1. Fe4Br2Cl13 (P1): r²SCAN+rVV10 net magnetic moment μ 0.0 μB/atom
2. Ca7Sb3ON (Cmcm): diffusion Monte Carlo on cohesion (with LDA's fixed nodes, against r²SCAN+rVV10) DMC correction to E_coh -0.37 eV per atom
3. UNiBe (Pnma): r²SCAN density 11.26 g/cm^3, decomposition energy ΔEd (compound minus competing phases) 220 meV/atom, crystal binding energy relative to isolated atoms 4.73 eV per atom, Fermi-level density of states 0.32 per eV per atom
4. LaHf3N5 (Cmcm): PBE calculated band gap 0.2 eV
5. HfMoO4(TeO3) (P-1): r²SCAN+D4 E_exf per unit area 17.7 meV/Å²
6. Y3Mn2As2F7 (P4mm): r²SCAN+U V/N 19 Å³ per atom
7. SrMn2Sb2 (I41md): HSE06 E_f -0.7 eV per atom
8. Hf6NiSi3 (Amm2): r²SCAN density 11.29 g/cm^3, decomposition energy ΔEd (compound minus competing phases) 77 meV/atom, crystal binding energy relative to isolated atoms 6.39 eV per atom, Fermi-level density of states 0.75 per eV per atom